Computed values

Q: What does PBEsol on r²SCAN geometries give for dissolved Au in TiSi2 [Cmcm] (rich limits set by the pure elements or spontaneous vacancies, ignoring other compounds) (remark: the same calculation in r2SCAN missed its lab check)?
A: The Q (V_Si mechanism, equilibrium, Ti-rich, from the most stable site) is 1.30 eV and the activation energy for Si-vacancy-mediated diffusion at equilibrium under Si-rich conditions, referenced to the most stable site is 2.31 eV.

Q: What does DFT (r2SCAN) give for K solute in NiSi [Pnma, #62] (element-rich limits at μ_i = μ_i(pure element) or where a vacancy formation energy reaches zero, other compounds neglected) (remark: this method missed its lab check; this route is in doubt)?
A: The Q (V_Si mechanism, equilibrium, Ni-rich, from the most stable site) is 0.88 eV and the activation energy for Si-vacancy-mediated diffusion at equilibrium under Si-rich conditions, referenced to the most stable site is 1.83 eV.

Q: What does PBEsol on r²SCAN geometries give for Cd solute in ZrSi2 [Cmcm, #63] (element-rich limits at μ_i = μ_i(pure element) or where a vacancy formation energy reaches zero, other compounds neglected) (remark: the same calculation in r2SCAN missed its lab check)?
A: The Q (V_Si mechanism, equilibrium, Zr-rich, from the most stable site) is 1.31 eV and the activation energy for Si-vacancy-mediated diffusion at equilibrium under Si-rich conditions, referenced to the most stable site is 2.45 eV.